Simulation summary

compound	symmetry	case	functional	remark	highest optical phonon frequency at Γ [cm-1]
CdI2-type hafnium diselenide	-	+4.5% shear deformation between [1-100] and [0001]	r²SCAN+D3(BJ)	without LO-TO splitting	222
indium gallium aluminum phosphide (InGa3AlP5)	R3m	-	GFN1-xTB (tight binding)	without LO-TO splitting	391